GGA-PBEsol predicts that the LaPtNiSi₂(100) surface (I4mm, No. 107) (4.2 Å film) has an electronic DOS in a window of about ±0.2 eV centered on the Fermi energy of 1.004 states/eV per atom.

LDA gives the (110) surface of hafnon (HfSiO₄) (6.9 Å film) an average distance from each atom to its closest neighbor of 1.709 angstrom, a z_max − z_min of the slab's atomic positions of 6.475 angstrom and a shortest interatomic distance d_min of 1.618 angstrom.

GGA-PBE predicts that ScInN₂ (Pmmn, No. 59) has a bulk elastic modulus of 177 GPa.

PET-MAD-S 1.6 (machine-learned potential) predicts that ScAl3N4 (Pm-3m) has a G_VRH of 203.4 GPa, a VRH-averaged elastic modulus E of 476.9 GPa, a ΔE_mix vs. Fm3̄m ScN and Fm3̄m AlN of 153.3 meV/atom, a Voigt-Reuss-Hill Poisson ratio ν_VRH of 0.172, a polycrystalline P-wave velocity of 11.15 km/s and a polycrystalline transverse sound velocity of 7.017 km/s.

SCAN gives the neutral V_Al defect (site 2 of 2) in dhcp Al (36-atom cell) an electronic DOS in a window of about ±0.4 eV centered on the Fermi energy of 0.399 states/eV per atom.

r2SCAN+D3(BJ) gives the neutral V_Al defect in SrCaAl₂O₆ (P4/mmm, No. 123) (30-atom cell, from the pure elements) (remark: doubtful: it includes the strain energy of another functional's geometry) a ΔE_f of 12.27 eV.

LDA gives the (101) surface of L10 NiFe (P4/mmm) (10.3 Å film) a work function φ of 5.03 eV.

CHGNet 0.3.0 (machine-learned potential) predicts that the TaTiAl₈(110) surface (P2/m, No. 10) (5.1 Å film) has a specific surface energy of 0.93 J/m^2.

WC gives the Ga_Si defect (next to 6 Co, 1 Pd and 6 Si) in Co₃PdSi₄ (R3, No. 146) (25% Ga) (remark: doubtful: the average over energy may be far from the value at the Fermi level itself, and can even change the other way) an electronic DOS in a window of about ±0.4 eV centered on the Fermi energy of 0.348 states/eV per atom.

SevenNet-0 (machine-learned potential) predicts that RbLaO₂ (R3̄m, No. 166) has an E_form of -2.66 eV atom⁻¹.

revPBE+D3(BJ) predicts that the P_O defect (next to 4 Zn) in MgZn₃O₄ (P4̄m2, No. 115) (1 in 16) (remark: doubtful) has a net spin magnetisation per cell of 0.333 μ_B and a highest spin magnetic moment among all atomic sites of 0.158 μ_B.

optB88-vdW predicts that the Mo_Nb defect in delta-NbNi₃ (1 in 8) (remark: doubtful: it includes the strain energy of another functional's geometry) has an energy of substitution of 0.85 eV.